| Crystal | Space group | Case | Method | Remark | Result |
|---|---|---|---|---|---|
| the reaction CH3CH2I* → CH3CHI* + H* on Ir(111) precovered with 1.9 hfac per nm² | - | 1.61 nm² cell, hfac: hexafluoroacetylacetonate | rev-vdW-DF2 | this method missed its lab check on clean surfaces' barriers; the clean surface's cell may differ in width | TS energy shift, covered minus clean surface, gas-referenced -0.11 eV |
| Mg-Si co-doped wurtzite Al0.75Sc0.25N with 8.33% Mg and 8.33% Si on the cation sites | - | zero stress, one Al28Sc12Si4Mg4N48 SQS supercell, coherent switching path through the planar layered-hexagonal structure | r2SCAN+rVV10 | this method missed its lab check; real films switch at far lower fields | intrinsic coercive field from the maximum slope of the switching path, forward 16.9 MV/cm; intrinsic coercive field from max. dE/dP along the path, backward switching 16.9 MV/cm |
| orthorhombic (Pca2_1) Hf0.5Zr0.5O2(001) ferroelectric capacitor with N-terminated TiN(111) electrodes at zero bias | - | 8 cation planes thick, ordered alloy, rock-salt TiN strained to fit the film, abrupt single-domain model, polarization counted from cubic fluorite, with 1 O removed for each outermost cation at its top interface, polarized away from the top interface | PBEsol on r2SCAN+rVV10 geometries | not checked against measurements; an electrode reconstructed in the reference capacitor; includes any change in the interface's reconstruction | energy relative to the stoichiometric interface (O2 reference at 0 K, uncorrected) 1.16 eV per O removed |
| ordered Hf0.5Zr0.5O2 | Pc | tungsten–vacancy defect pair (WHf–VZr), polar orthorhombic phase, Hf and Zr in alternate (001) planes, charge -3, spin 1/2, about C1 symmetry, nucleus: O with 1 W at 1.94 Å, 1 Zr at 2.21 Å and 1 Hf at 2.24 Å, 1.94 Å from the atom with the most spin | DD-PBE0 on HSE06 geometries | - | Fermi contact hyperfine coupling a_iso of ¹⁷O 0.32 MHz; ¹⁷O anisotropic hfi parameter (A∥ − a)/2 -9.01 MHz; quadrupolar coupling constant χ of oxygen-17 3.10 MHz; atomic spin population (Voronoi partitioning) 0.064 electrons |
| breaking of the Sn-O bond in a cluster model of SnO2, Sn(OH)3-OSn(OH)3, on reaction with H3PO4 in the aqueous phase | - | with 4 extra explicit water molecules and 1 M etchant, route where the new group first attaches to the metal | LC-ωPBE-D3(BJ)/SMD//B3LYP-D4 | this method missed its lab check; rough, as its top isn't a saddle; the metal has fewer neighbors than in many solids, so may react far more easily than its film; the metal may hold too few waters; ωB97M-V's barriers on metals are below measured ones; forms with a further bridge, which can be much lower, were left out | ΔG‡ at 25 °C (maximum rise in G from the reactants or any prior minimum) 41.4 kJ/mol; lg(k/s⁻¹) per bond from Eyring theory at 25 °C and c(etchant) = 1 mol/L 5.5 |
| amorphous oxide of Ga and Zn in the atomic ratio 2:1 | - | Ga atom (neighbours O at 1.83, 1.85 and 1.95 Å; H at 1.52 Å; nearest metal Ga at 2.72 Å; 1.52 Å from the defect) at an O vacancy holding one H (charge -1; as H on metal; the missing O was bonded to 3 Ga; nearest metals Ga at 1.6 Å, Ga at 1.7 Å, Ga at 2.2 Å, Zn at 3.3 Å and Ga at 3.5 Å) | r2SCAN ΔSCF | not checked against measurements; a learned potential made the glass; metals trap two of the electrons; without the cell's charged background, about 0.2 eV higher per unit of positive charge | Ga 2p BE shift vs. mean Ga BE of the defect-free film -0.49 eV |
| Ru on the Si site at the coincidence interface between tetragonal MoSi2(110) and Ti-terminated TiN(111) | - | Si-site substitutional solute 1.4 Å off the interface plane, 1 solute per 0.71 nm², 4:9 surface-cell ratio, 0.1° in-plane rotation, TiN under 0.9% and 0.6% strain | DFT (r2SCAN) | not checked against measurements; an idealized interface, with no sites tried inside the TiN; may not be fully relaxed | segregation energy from substitutional solution in the MoSi2 bulk (negative when the solute is bound) -1.64 eV |
| amorphous oxide with a metal composition of In:Ga:Zn = 2:3:1 | - | O atom (bonded to 3 In and 1 Ga; 2.66 Å from the defect) at an O vacancy (charge +2; the missing O was bonded to 2 In and 2 Ga; nearest metals Ga at 2.4 Å, In at 2.5 Å, Ga at 2.6 Å, In at 2.9 Å and In at 3.6 Å) | HSE06 on r2SCAN geometries | such values missed their lab check; a learned potential made the glass | oxygen-17 quadrupolar coupling C_Q -1.90 MHz |